{"formula": "Ga1 Sc3", "sg": "I4/mmm", "xc": "DFT (PBEsol)", "computed E_g [eV]": 0.00}
{"formula": "Pd1 Pt3 Y2 Zn2", "sg": "P3m1", "xc": "r2SCAN meta-GGA", "elastic stiffness constant C33 [GPa]": 183.9, "elastic stiffness constant C44 [GPa]": 44.46, "Poisson's ratio (Hill)": 0.342, "polycrystalline longitudinal sound velocity [km s⁻¹]": 4.120, "polycrystalline shear wave velocity [km s⁻¹]": 2.019, "Θ_D (elastic) [K]": 255.1}